DFT results

Q: What does DFT-r2SCAN give for monoclinic Nb<sub>7</sub>ZrN<sub>8</sub> [C2/m] (+2% biaxial strain in the (010) plane)?
A: The DOS within ~0.4 eV of E<sub>F</sub> is 0.371 states/eV per atom.

Task: estimate the DFT-r2SCAN result for tetragonal MgLiRbF<sub>4</sub> [P4/mmm] (at 2 GPa).
Answer: theoretical minimum direct energy gap 6.570 eV